DFT results

1. N on O's site in amorphous Ga-Zn oxide (Ga:Zn = 1:2), at an O site originally bonded to Ga at 1.87 Å, Zn at 1.99 Å, Zn at 2.20 Å, Zn at 2.21 Å, Fermi level at the conduction band minimum, against ½N2 and ½O2: r²SCAN (remark: a learned potential made the glass; not checked against measurements, and a related check on crystals missed; one site in one model; the holes would rather be in the valence band) formation energy (charge +1) 5.84 eV
2. 2-atom Fe cluster on the bare TiN(100) surface, energetically preferred flat adsorption geometry: r2SCAN+rVV10 shortest Fe-Fe distance within the cluster 2.51 Å, shortest distance to a surface N atom 1.87 Å, net Bader charge on the cluster 0.05 e, net Hirshfeld spin moment on the cluster 6.8 μB, adhesion energy against the free cluster frozen in this shape (positive if bound) 4.09 eV
3. low quartz (silica), gallium at the silicon position paired with hydrogen in an interstitial position, charge -1, spin 1/2, about C1 symmetry, nucleus: O with 2 Si at 1.61 to 1.62 Å, 3.27 Å from the atom with the most spin: PBEsol on HSE06 geometries (remark: this charge is never the stable one) isotropic ¹⁷O hyperfine coupling a -16.7 MHz, axial ¹⁷O hyperfine coupling b (A∥ = a + 2b) -1.42 MHz, quadrupole coupling eQVzz/h of ¹⁷O -5.09 MHz, net spin on the atom (in its Voronoi cell) 0.024 electrons
4. isolated neutral Mg–Xe atom pair, most stable electronic state found, E = 0 for the dissociated atoms: scalar-relativistic MP2 (remark: not checked against measurements) interaction energy (0.5 Å apart) 1237.1 eV, interaction energy (0.6 Å apart) 736.5 eV, interaction energy (0.7 Å apart) 457.6 eV, interaction energy (0.8 Å apart) 284.9 eV, interaction energy (0.9 Å apart) 182.2 eV, interaction energy (1 Å apart) 121.4 eV
5. reaction SFBr(g) + e⁻ → SF⁺(g) + Br(g) + 2e⁻: CCSD(T)//ωB97X-D3(BJ) (remark: not checked against measurements) thermochemical threshold energy at 0 K 12.35 eV
6. NF₃ adsorbate on a clean amorphous InGaZnO₄ substrate, coverage 0.86 per nm², reacted: split into NO (with O from the surface, on O), F (on In and Zn) and 2 × F (on Ga), 3 F-N bonds opened: RPBE-D3//r2SCAN+rVV10 (remark: not checked against measurements; one small patch, and a learned potential made the glass; other products may be lower) reactive adsorption energy from the gas (negative if exothermic) -5.47 eV
7. o-hafnia (Pca2₁, orthorhombic), argon in an interstitial position, Δμ_i = 0 for all elements, relative to the elemental phases: HSE06 (remark: a lower state may be missing; the guest may have taken a host atom's site; not checked against measurements) formation energy with Fermi level at valence band top (charge +2) 4.30 eV
8. CH₂ adsorbed on H-terminated Si(100)-(2×1) with one H per dimer atom, associative (non-dissociative) adsorption at 0.85 nm⁻²: ωB97M-V//r2SCAN+rVV10 (remark: not checked against measurements; at best metastable, as a reacted form is lower in r2SCAN+rVV10; a bond of the surface opens) adsorption energy (negative if bound) -1.42 eV
9. dissociation of an isolated SnFBr₂ molecule into SnBr₂ and F⁻ upon capture of a free electron: ωB97M-V//ωB97X-D3(BJ) (remark: not checked against measurements) thermochemical threshold energy at 0 K -0.34 eV
10. reaction BOCH(CH2N(CH3)2)(CH3)* → dmap* + B* on Ni(111), dmap: 1-dimethylamino-2-propoxide: optB88-vdW//rev-vdW-DF2 (remark: not checked against measurements) reaction energy (each species adsorbed separately) 1.36 eV
11. Ru(0001), with a quarter layer of O in hcp hollows (2×2), intact adsorbed HBr, coverage 0.99 per nm²: r2SCAN on r2SCAN+rVV10 geometries (remark: at best metastable, as a reacted form is lower) work function with the adsorbate 4.79 eV
12. wurtzite AlN doped with 16.7% In on the cation sites, uniform switching path through layered-hexagonal, (0001) film, ε_biax = +2%, one quasirandom Al₄₀In₈N₄₈ cell: HSE06 on r2SCAN+rVV10 geometries theoretical band gap (at the transition state) 3.56 eV
13. W (110), bare, reaction Hf(NMe2)4 → Hf(NMe2)3* + NMe2* (Hf(NMe2)4 = tetrakis(dimethylamido)hafnium) at a full inhibitor layer of acetylacetone (enol) (bound by Hacac → C5H7O2* + ½ H2; 2.7 per nm²), 1.48 nm² supercell, gas pressure 10 Pa: transition-state theory on r2SCAN+rVV10 (remark: not checked against measurements; an unconfirmed saddle; the inhibitors move aside, over an unknown barrier; with estimated vibrations) log10 of the prefactor of the reaction from the adsorbed state in s⁻¹ (250 °C) 8.2, log10 of the rate constant of the reaction from the adsorbed state in s⁻¹ (250 °C) -9.9
14. amorphous Si₂N₂O with NH₂, OH and NH surface densities of 1.7, 3.4 and 3.4 nm⁻², respectively, etch step (*NH)(*O)SiF2 + HF(g) + H2O(g) → (*O)SiF3···*NH2 + H2O(g) (HF adding across the Si-N back bond, with H2O as the proton's relay; once the site has reacted with 1 HF), Si center with initial d(Si–F) = 1.58, 1.60 Å, d(Si–O) = 1.62 Å and d(Si–N) = 1.68 Å, cell area 1.18 nm²: RPBE//r2SCAN+rVV10 (remark: not checked against measurements; one patch of a glass that a learned potential made; one site of one small amorphous model; the surface is metastable, as it has a lower form) co-adsorption energy of both molecules before reaction (negative if bound) -0.54 eV
15. MoP (P-6m2), free-standing 1.2 nm diameter [10-10] nanowire, 44 atoms per repeat, as Mo22P22: PBEsol on rescaled r2SCAN geometries (remark: functionals differ widely on its moments) density of states at the Fermi level 0.688 states/(eV atom)
16. Te⁻ + CF₃ channel in DEA to Te(CF₃) in the gas phase: PBE0-D3(BJ)//ωB97X-D3(BJ) (remark: not checked against measurements) thermochemical threshold energy at 0 K 0.19 eV
17. β-Si₃N₄(0001) with 6.0 OH/nm² and 6.0 NH/nm², reaction Ru(PhEt)(Et-chd) → RuC8H12(H)* + C8H10* (addition of the surface's N-H to its Et-chd ligand and its Ru, with what it took from the surface in brackets, in which further bonds part too; Ru(PhEt)(Et-chd) = (1-ethyl-1,4-cyclohexadiene)(ethylbenzene)ruthenium), 1.50 nm² supercell: HSE06-D3(BJ)//r2SCAN+rVV10 (remark: not checked against measurements; other bonds change too; the path runs on past a lower product; the slab has a lower form) reaction energy (from the separated reactants to the adsorbed products) 0.63 eV
18. molybdenum (Im3̄m, cubic), one-dimensional strain normal to (111), laterally clamped: r²SCAN strain energy (at 1.2% tensile strain) 2.7 meV/atom, strain energy (at 3% tensile strain) 16.4 meV/atom, strain energy (at 6% tensile strain) 61.6 meV/atom, strain energy (at 9% tensile strain) 129.2 meV/atom, strain energy (at 12% tensile strain) 214.0 meV/atom
19. clean Co(0001) surface versus an a-SiO₂ surface with 4.1 OH groups per nm², initial uptake of MoCl5 after the inhibitor acetylacetone (enol) (100 Pa; a layer with a one-molecule gap in each cell wherever it stays), precursor partial pressure 10 Pa: transition-state theory on r2SCAN+rVV10 (no better than guessing on published processes) (remark: this method missed its lab check on sticking probabilities; first steps on ideal surfaces, not a film's selectivity; one patch of a glass that a learned potential made; the slab has a lower form; this approach missed its lab check on selectivity; uptake on Co(0001) may be too high; uptake on SiO2 may be too low) log10 of the uptake rate on Co(0001) over that on SiO2 (250 °C) 1.0, log10 of the uptake rate on Co(0001) over that on SiO2 (400 °C) 1.8, log10 of the uptake rate on Co(0001) over that on SiO2 (550 °C) 2.2
20. amorphous Al₂O₃ surface model (OH coverage = 7.2 nm⁻²), band of the rock of CH3 bonded to Si (the higher in wavenumber of 2 such; 3 modes per cell) at the reacting site after the step O-H* + SiMe3(NMe2) → O-SiMe3* + HNMe2, cell area 1.1 nm²: r2SCAN+rVV10 (remark: such values missed their lab check in r2SCAN+rVV10; one small patch, and a learned potential made the glass; the product may have lower forms) harmonic wavenumber (intensity-weighted mean) 852 cm-1, harmonic wavenumber with D in place of H 732 cm-1
21. Σ43 (335)[1-10] symmetric tilt grain boundary in bcc Ta: r²SCAN (remark: not checked against measurements; a lower structure may exist; may depend on the cell's size) work of separation to the crystal's plain, relaxed faces 4.94 J/m²
22. V_O–H complex near the a-SiO₂/a-InGaZnO₄ interface, model 2, 0.4 Å deep in a-SiO₂, measured from interface 1: TASK (remark: one site in one model; a metastable level in HSE06; the same calculation in HSE06 missed its lab check) transition level above valence band of amorphous InGaZnO4 (0/-1) 1.61 eV
23. gaseous Te(OH), name: hydroxotellurium: ωB97M-V//ωB97X-D3(BJ) Te 5p share of the extra electron's orbital in the relaxed anion 90 %, O 2p share of the extra electron's orbital in the relaxed anion 9 %, root-mean-square radius of the extra electron's orbital in the relaxed anion 1.8 Å
24. gas-phase reaction Ag(tfac) → Ag + tfac, tfac: trifluoroacetylacetonato: a collision-limit estimate on r2SCAN-D4//PBE0-D3(BJ) (remark: not checked against measurements) log10 of an upper bound on the high-pressure rate constant in s⁻¹ (200 °C) -10.6, log10 of an upper bound on the high-pressure rate constant in s⁻¹ (300 °C) -5.8, log10 of an upper bound on the high-pressure rate constant in s⁻¹ (400 °C) -2.4